Computed values

## a free-standing (112) film of 8 cation layers cut from tetragonal (P42/nmc) ZrO2, indexed on a 3.6 × 3.6 × 5.2 Å cell, at +1.5% biaxial strain, bare
PBEsol on r2SCAN+rVV10 geometries results
remark: not checked against measurements
energy of the equally strained crystal that it was cut from relative to the bulk monoclinic (P21/c) phase without strain: 95.8 meV per cation

## isolated slab with 6 metal-atom layers built from bulk non-polar Pbcn Hf<sub>0.5</sub>Zr<sub>0.5</sub>O<sub>2</sub> in the (100) orientation, clean film at a biaxial strain of -3%, Hf planes alternating with Zr planes, indexed to a 4.9 × 5.7 × 5.2 Å bulk cell
r2SCAN on r2SCAN+rVV10 geometries results
remark: not checked against measurements
energy of the equally strained crystal that it was cut from relative to the bulk monoclinic (P21/c) phase without strain: 146.4 meV per cation

## a free-standing (101) film of 8 cation layers cut from polar orthorhombic (Pca21) HfO2, polar axis c, at -1.5% biaxial strain, bare, faces named by its polarization as cut
LDA on r2SCAN+rVV10 geometries results
remark: not checked against measurements
energy of the equally strained crystal that it was cut from relative to the bulk monoclinic (P21/c) phase without strain: 49.6 meV per cation